Crystal & Symmetry & Case & Functional & Remark & Result \\
\hline
monoclinic WSSe & Cm & ε_biax = -1.6% in the (100) plane & LDA & doubtful & electron band mass 0.44 mₑ \\
tetragonal InSc4N5 & I4/mmm & - & PET-OMat-S+D3(BJ) (machine-learned potential) & - & elastic tensor component C44 137.2 GPa \\
cubic SnTi2BaO6 & Fm-3m & - & SevenNet-0 (machine-learned potential) & - & E_f -2.67 eV/atom \\
trigonal Ga3InSe4 & P3m1 & [11-20] axis strained uniaxially by -0.75% & PBE+D3(BJ) & - & calculated E_g (direct) 0.617 eV \\